DFT results

Cd2TeO5 [C2/c], (100) surface plane
functional: r²SCAN
ionization potential (IP): 5.82 eV